GaRh2Mn in Fm-3m, no. 225, (110) slab, thickness t = 10.6 Å
functional: r²SCAN+rVV10
work function: 4.70 eV

Pt7Ag5 in P2/m, (100) surface, 5.9 Å film
functional: HSE06
work function: 5.15 eV

Nb in Cccm, (001) surface, 14.4 Å film
functional: HSE12s+SOC
work function: 4.67 eV
experimental value: Nb (bcc, Im-3m): work function = 4.02 eV (single crystal, (001) face)

W2Ti in I4/mmm, no. 139, (100) slab, thickness t = 11.0 Å
functional: LDA
work function: 4.21 eV

Al3AuY3Si2 in P-62m, no. 189, (10-10) slab, thickness t = 6.0 Å
functional: PBEsol
work function: 3.06 eV

Pd3AgTe in P21/m, (010) surface, 4.7 Å film
functional: HSE06
work function: 4.45 eV

GaPd2Sr in P63/mmc, no. 194, (10-10) slab, thickness t = 7.5 Å
functional: SOGGA
work function: 3.30 eV

Sn4Au, film, in (001) orientation,, with a thickness of about 10 Å
functional: r2SCAN
work function: 4.49 eV

MoHfGe in Pnma, no. 62, (001) slab, thickness t = 12.4 Å
functional: r²SCAN+D3(BJ)
work function: 4.35 eV

In2PdLa, film, in (001) orientation,, thickness of about 11 Å, with substitution of the outermost In by Cd
functional: HSE06
work function: 3.79 eV

CuAuBa2, film, in (11-20) orientation,, thickness of about 9 Å, with substitution of the outermost Au by Li
functional: PBEsol
work function: 2.59 eV

Ga4CuPt2Ba in R-3m, no. 166, (10-10) slab, thickness t = 3.7 Å
functional: r²SCAN+SOC
work function: 4.07 eV

CuPt3Y2 in P63/mmc, no. 194, (10-10) slab, thickness t = 4.7 Å
functional: BEEF-vdW
work function: 3.76 eV

Ga2Pt7Ba3 in C2/m, no. 12, (100) slab, thickness t = 4.6 Å
functional: SOGGA
work function: 3.17 eV

Zn2Ca3Sr in P4/mmm, no. 123, (110) slab, thickness t = 10.5 Å
functional: PBEsol
work function: 2.88 eV

CuNiSr2P2 in P-6m2, no. 187, (11-20) slab, thickness t = 7.9 Å
functional: AM05
work function: 2.81 eV

SnAu3Sb2 in I4/mmm, no. 139, (100) slab, thickness t = 4.0 Å
functional: r²SCAN+SOC
work function: 4.56 eV

BaCu4As2 in R-3m, (10-10) surface, 6.0 Å film
functional: HSE06
work function: 3.45 eV

Zn2Au3Ti in P4/mmm, no. 123, (110) slab, thickness t = 10.8 Å
functional: r2SCAN
work function: 4.56 eV

NbMo4 in I4/m, (100) surface, 10.6 Å film
functional: r²SCAN+rVV10
work function: 4.27 eV

SnBiSe3 in P21/m, (010) surface, 6.0 Å film
functional: PBEsol
work function: 4.94 eV

PdRh2Ti3 in P4/mmm, no. 123, (101) slab, thickness t = 11.2 Å
functional: PBEsol
work function: 4.13 eV

Au4Ag5 in I4/mmm, (110) surface, 18.3 Å film
functional: WC
work function: 4.76 eV

Ru2Si in C2/m, no. 12, (001) slab, thickness t = 5.4 Å
functional: HSE12s
work function: 4.45 eV